Simulation summary

At the ωB97M-V/SMD//B3LYP-D4 level, acid hydrolysis of the Si-C bond of SiF3-C6H5 by H3O⁺ in water (cluster model of an as-deposited or plasma-treated low-k film) (3 further explicit waters, etchant at 1 mol/L, associative path) (remark: this method missed its lab check; probably too high, as the hydronium must stay beside the bond) shows a Gibbs energy of activation at 25 °C taken as the largest increase from the reactants or any preceding minimum of 147.9 kJ mol⁻¹, a log10 of the pseudo-first-order Eyring rate constant per bond in s⁻¹ at 25 °C and 1 mol/L etchant of -13.1 and a base-10 logarithm of the second-order rate constant per bond in L/(mol·s) from the Eyring equation at 25 °C and infinite dilution of -13.1.
According to rev-vdW-DF2, Al(N(CH3)2)3Br* → Al(N(CH3)2)2Br* + N(CH3)2* on the Al-terminated D0₂₃ ZrAl3(110) surface (remark: this method puts whole depositions too far uphill) has a reaction energy with each species adsorbed separately of -1.27 eV.
According to RPBE, Zr diffusion along the symmetric tilt grain boundary of hcp Ru with boundary plane (10-11) and tilt axis [1-210] (remark: the same calculation in r2SCAN missed its lab check) has a ΔE for moving the solute from its most stable bulk Ru site to the segregation site (negative = downhill) of -0.55 eV.
At the HSE06 on r2SCAN geometries level, an In atom (bonded to 6 O at 2.09 to 2.53 Å) in In2O3 in the amorphous state (defect-free, quenched sample 6) (remark: such values missed their lab check, which had only other elements; a learned potential made the glass) shows a C_Q(¹¹⁵In) of 344 MHz.
According to PBEsol, diffusion of the pair of substitutional P and a vacancy on Al sites along the Σ3 (111)[1-10] symmetric tilt grain boundary in CsCl-type RhAl (remark: not checked against measurements) has a migration barrier along [1-10] of 1.74 eV, a migration barrier along [11-2] of 1.74 eV, a minimum migration barrier over directions, relative to the bulk value of -0.60 eV and a migration barrier in the easiest direction minus the bulk's, plus the segregation energy of -2.51 eV.
According to harmonic transition-state theory on optB88-vdW//rev-vdW-DF2, the transfer of one chlorine atom from AlCl3* to the surface, leaving AlCl2*, on Al/Ni-terminated NiAl(110) with Ni preadsorbed at an areal density of 22.4 nm⁻² (0.94 nm² cell) (remark: the same calculation in rev-vdW-DF2 missed its lab check on clean surfaces' barriers; the surface itself rearranges; the program warned about an electronic state; the layer rearranges into a higher form than its reference, and a lower one may exist; may be too fast, as any rise to the separated fragments isn't counted) has a log₁₀ of the forward rate constant kf (s⁻¹) at 200 °C of 9.3, a log₁₀ of the forward rate constant kf (s⁻¹) at 300 °C of 9.9 and a log₁₀ of the forward rate constant kf (s⁻¹) at 400 °C of 10.3.
At the PBE0-D3(BJ) on r2SCAN+rVV10 geometries level, the reaction Si-Si + CH3OH → Si-OCH3 + H-Si of one molecule with one Si-Si bond in hydrogenated amorphous silicon, with 10% H (modelled as H12Si108) (at one 2.29 Å bond picked as typical, with the attacked Si bonded to 2 H and 2 Si, and the leaving Si to 4 Si at angles of 101°, 103° and 132° to the bond) (remark: a learned potential made the glass) shows a computed band gap Eg at Γ of the pristine host (no molecule present) of 2.44 eV and a computed Γ-point band gap of the supercell in the pre-reaction complex of 2.39 eV.
At the HSE06 level, Sr-substituted m-phase Hf0.25Zr0.75O2 (P21/c) with a Sr cation fraction of 6.25% and a compensating O-vacancy fraction of 3.12% (stress-free, one quasi-random Zr23Hf7Sr2O62 cell) (remark: not checked against measurements) shows a min(apc, bpc, cpc) of 5.152 Å, a second-longest pseudocubic lattice parameter of 5.235 Å and a maximum pseudocubic lattice parameter of 5.330 Å.
According to PBEsol at r2SCAN's lattice, B on Ga's site next to a vacancy of Ga in wurtzite GaN (space group P63mc) (charge 0, C1 symmetry, local vibrational mode: the 2nd highest of 6) (remark: the ground state's spin is unsure; may lie within the host's longitudinal optical band) has a mode frequency (harmonic) of 743 1/cm.
At the ωB97M-V/SMD//B3LYP-D4 level, the second intermediate in the aqueous cleavage of the Si-C bond of SiH-CH2 at a corner of the cage Si4(CH2)6, whose other corners bear H (a cluster model of SiC) by acid hydrolysis with H3O⁺ (3 further explicit waters, etchant at 1 mol/L, dissociative path; at this point: with the bond broken and nothing in its place) shows a Wiberg bond index of the Si–C bond to the leaving group of 0.15, a central Si atomic charge (IAO) of 1.37 e and an IAO charge on the leaving C of -0.87 e.
At the rev-vdW-DF2//r2SCAN+rVV10 level, the etch step (*N)SiF3 + HF(g) + HF(g) → *NH + HF(g) + SiF4(g) (HF breaking the last Si-N back bond, with a second HF as the proton's relay; once the site has reacted with 2 HF; the site also has a dative bond to *NH2) on amorphous Si3N4 with NH2 and NH surface densities of 4.3 and 4.3 nm⁻² (at the Si that starts bonded to F at 1.61, F at 1.61, F at 1.63, N at 1.73 and N at 2.15 Å, whose 1.73 Å bond breaks, 1.16 nm² cell) (remark: r2SCAN+rVV10 missed its lab check on barriers; a barrierless path may exist; a higher saddle may lie on the way; its edge-sharing tetrahedra may be unusually reactive; one patch of a glass that a learned potential made; one site of one small amorphous model; the relay never takes the proton; the saddle covers only part of the step; the surface is metastable, as it has a lower form) shows a barrier height ΔE‡ above the adsorbed pre-reaction complex of 1.39 eV, a saddle-point energy relative to the separated-reactant asymptote of -0.02 eV and an Ea,rev (from an intermediate) of 1.58 eV.
At the PBEsol ΔSCF on r2SCAN+rVV10 geometries level, a surface Al atom (bonded to 3 N, and to Cl of the adsorbate; 0.1 Å above the adsorbate-free surface's top heavy atom; one of 5 alike) beside reacted TaCl5 (split into Cl4Ta (on Al and N) and Cl (on Al)) on clean (10-10)-oriented AlN surface (coverage 1.08 per nm²) (remark: its lab check passed, but had no case like this; its calibration, in a metal, may not carry over; other products may be lower) shows an EB(Al 2p3/2) (adsorbate-free surface E_vac = 0, calibrated to one experimental line) of 78.50 eV.
At the rev-vdW-DF2//r2SCAN+rVV10 level, the ligand transfer F* + AlCl(CH3)2 → Cl* + AlF(CH3)2, which hands Cl to the added Zr atom (originally bonded to 6 F; already with 1 Cl in place of as many F) on β-ZrF4(100) + 1 ZrF4 unit (1.54 nm² cell) (remark: r2SCAN+rVV10 missed its lab check on barriers; a lower path may exist; a more strongly bound state lies off this path) shows an overall activation energy with desorption included, taken as the largest climb from any state to a later one of 1.63 eV.
At the LAK on r2SCAN geometries level, a Ga atom (bonded to 4 O; 1.80 Å from the defect) at an O vacancy (charge +2; the missing O was bonded to 2 Ga and 1 Zn; nearest metals Ga at 1.8 Å, Zn at 1.9 Å, Ga at 2.7 Å, Ga at 2.7 Å and Ga at 3.4 Å) in a-In–Ga–Zn–O with cation ratio In:Ga:Zn = 2:1:1 (remark: such values missed their lab check; a learned potential made the glass) shows a ⁷¹Ga C_Q of 24.0 MHz.
According to r²SCAN, an O vacancy holding one H in amorphous In-Sn oxide (In:Sn = 5:1) (mean over sites) (remark: a learned potential made the glass; not checked against measurements; leaves out levels buried in the valence band, so may be too shallow; some of its traps are shallow in r2SCAN, and may ionise in a larger cell) has an Ed − EC (filled KS defect level), q = -1 of -0.02 eV.
According to HISS, Si on Ga's site with added H near the interface of Al2O3 on cation-terminated In0.5Ga0.5As(001) (3.7 Å into the In0.5Ga0.5As from interface 1, the upper cation-terminated (001) face of In0.5Ga0.5As against Al2O3) (remark: one site in one model; a metastable level in HSE06; the same calculation in HSE06 missed its lab check) has a (+1/0) charge transition level above the VBM of In0.5Ga0.5As of 0.13 eV.